At the r²SCAN+rVV10 level, Na2TlPbCl6 (space group R3, rhombohedral) shows an enthalpy of formation of -1.53 eV per atom.

According to r²SCAN+rVV10, Ca2AgAuSb2 (space group Pm, monoclinic) has an enthalpy of formation of -0.81 eV per atom.

According to r²SCAN+rVV10, AgAuTe2 (space group Immm) has an enthalpy of formation of -0.03 eV per atom.

According to r²SCAN+rVV10, La2Ac3N4 (space group P-3m1) has an enthalpy of formation of -1.31 eV per atom.

According to r²SCAN+rVV10, Ta3Se4S2 (space group P3m1, trigonal) has an enthalpy of formation of -1.01 eV per atom.

According to r2SCAN, TiPd5Si (space group P4/mmm, tetragonal) has an enthalpy of formation of -0.69 eV per atom.

At the r2SCAN level, Na6CdF8 (space group Fm-3m, cubic) shows an enthalpy of formation of -2.83 eV per atom.

According to r2SCAN, Ca3Pd4Si4 (space group I-43m, cubic) has an enthalpy of formation of -0.74 eV per atom.